{"formula": "surface reaction MoCl5(ads) + B(ads) → MoCl4(ads) + BCl(ads) on Mo(321)", "xc": "optB88-vdW//rev-vdW-DF2", "remark": "the same calculation in rev-vdW-DF2 missed its lab check; the barrier may be far too high, as the path may not begin at the reactant's lowest pose; further bonds break past the saddle", "activation barrier from the separately adsorbed reactants [eV]": 1.17}
{"formula": "conversion of surface-bound cyclo[C(C)CHCHCHCH] to cyclo[C(C)CCHCHCH] by O adatoms, with OH* as co-product, on Rh(111)", "xc": "rev-vdW-DF2", "remark": "this method missed its lab check", "activation barrier from the separately adsorbed reactants [eV]": 1.73}
{"formula": "reaction TiNF* + H* → TiN* + HF* on N/Ti-terminated TiN(100)", "xc": "RPBE//rev-vdW-DF2", "remark": "freeing the products takes more than this barrier; a reactant or product has no intact minimum", "activation barrier from the separately adsorbed reactants [eV]": 1.79}
{"formula": "surface step NbI5* + H* ⟶ NbI4* + HI* on NbSi2(10-12) terminated by Si", "xc": "RPBE//rev-vdW-DF2", "remark": "further bonds break past the saddle", "activation barrier from the separately adsorbed reactants [eV]": 1.47}
{"formula": "surface reaction CH3CH2OH(ads) + O(ads) → CH3CH2O(ads) + OH(ads) on Ru(0001)", "xc": "rev-vdW-DF2", "remark": "this method missed its lab check", "activation barrier from the separately adsorbed reactants [eV]": 0.45}
{"formula": "reaction H2* + Cl* → HCl* + H* on Al-terminated Al3Ti(110)", "xc": "optB88-vdW//rev-vdW-DF2", "remark": "the same calculation in rev-vdW-DF2 missed its lab check; DFT didn't follow the whole path", "activation barrier from the separately adsorbed reactants [eV]": 1.38}
{"formula": "the reaction Al(CH3)3* + TiBr4* → Al(CH3)3Br* + TiBr3* on Al-terminated γ-TiAl(110)", "xc": "RPBE//rev-vdW-DF2", "remark": "may include the slab's own magnetism; the path may rise further; a much lower path may exist; only an estimate, as no saddle converged", "activation barrier from the separately adsorbed reactants [eV]": 2.67}
{"formula": "Mo(NH)F3* + H* → Mo(NH)F2* + HF* on the Mo/N-terminated β-Mo2N(001) surface", "xc": "r²SCAN+rVV10//rev-vdW-DF2", "remark": "the same calculation in rev-vdW-DF2 missed its lab check", "activation barrier from the separately adsorbed reactants [eV]": 2.45}
{"formula": "elementary step Si2H6(ads) + I(ads) → SiH3SiH2(ads) + HI(ads) on tetragonal MoSi2(112) with Si termination", "xc": "r²SCAN+rVV10//rev-vdW-DF2", "remark": "the same calculation in rev-vdW-DF2 missed its lab check", "activation barrier from the separately adsorbed reactants [eV]": 1.12}
{"formula": "H-transfer step NH3(ad) + hfac(ad) → NH2(ad) + hfacH(ad) on the (111) facet of Ir", "case": "Hhfac: hexafluoroacetylacetone (enol), hfac: hexafluoroacetylacetonate", "xc": "RPBE//rev-vdW-DF2", "remark": "a lower minimum lies just before the saddle", "activation barrier from the separately adsorbed reactants [eV]": 0.82}
{"formula": "Al(CH3)2* + WOCl4* → Al(CH3)2Cl* + WOCl3* on W(110)", "xc": "r²SCAN+rVV10//rev-vdW-DF2", "remark": "the same calculation in rev-vdW-DF2 missed its lab check; the saddle is only one stage's, and another may be higher; the barrier may be too low, as DFT didn't follow the whole path; DFT didn't follow the whole path; the top lies below the separated reactants or products", "activation barrier from the separately adsorbed reactants [eV]": -0.03}
{"formula": "surface reaction NH3(ads) + I(ads) → NH2(ads) + HI(ads) on Cu(111)", "xc": "optB88-vdW//rev-vdW-DF2", "remark": "the same calculation in rev-vdW-DF2 missed its lab check; only an estimate, as no saddle converged", "activation barrier from the separately adsorbed reactants [eV]": 2.13}